DFT results

- In5N2PAs2 (Imm2, #44): r2SCAN+SOC DOS within ~0.4 eV of E_F 0.035 states/eV per atom
- Al3NP2 (C222, #21): B3PW91 calculated E_g 1.3 eV